At the ωB97M-V//ωB97X-D3(BJ) level, the gas-phase dissociation InMe2(CH2tBu)⁺ → InMe(CH2tBu)⁺ + CH3 (remark: not checked against measurements) shows a dissociation energy at 0 K of 0.70 eV.

According to PBEsol on r²SCAN geometries, vacancy-assisted Cu migration in ZrB2 [P6/mmm] (on the Zr sublattice, in a pair with one Zr vacancy) (remark: the same calculation in r2SCAN missed its lab check; may not be converged with the cell's size; an upper bound) has an activation energy of diffusion at a fixed vacancy concentration of 4.40 eV.